α-quartz silica (No. 154), P dopant on an O site, in its lowest form at each charge / HSE (remark: not checked against measurements) / (0/−1) CTL above the VBM: 4.88 eV / pressure derivative of the (0/-1) level position above the valence-band maximum: 30 meV/GPa / d[E_C − ε(0/-1)]/dP: 75 meV/GPa
α-Ga2O3 (R-3c), interstitial Ti / DD-RSH-CAM (remark: a lower state may be missing; not converged with the cell's size; less sure for a partly filled d or f shell; the host's gap may be too wide; this method missed its lab check) / (+2/+1) CTL above the VBM: 5.62 eV / (+2/+1) CTL below the CBM: 0.28 eV
an adatom of Ni on free-standing monolayer GaSe / r²SCAN+rVV10 (remark: the same atoms are lower as another defect; such values missed their lab check) / (−1/−2) CTL above the VBM: 2.84 eV / (−1/−2) CTL below the CBM: -0.25 eV / vacuum-referenced (-1/-2) charge transition level: -3.24 eV
wurtzite AlN (P63mc), interstitial Fe / r²SCAN with HSE06 band edges (remark: a lower state may be missing; less sure for a partly filled d or f shell; a charge may not be stable; the host's gap may be too narrow) / (0/−1) CTL above the VBM: 5.49 eV / (0/−1) CTL below the CBM: 0.11 eV